An In atom (bonded to 5 O; 2.30 Å from the defect) at an O vacancy holding two H (charge +2; as one H on metal and a hydroxyl; the missing O was bonded to 3 In; nearest metals In at 2.0 Å, In at 2.1 Å, In at 2.3 Å, Zn at 3.1 Å and In at 3.2 Å) in amorphous InGaZnO4 was studied in r2SCAN (remark: not checked against measurements; a learned potential made the glass; without the cell's charged background, about 0.2 eV higher per unit of positive charge; with the core hole its sign may differ), where its initial-state In 1s binding energy relative to the average for indium in the defect-free film equals 0.14 eV and its initial-state ΔBE(In 1s) vs. the same atom without the defect equals 0.67 eV.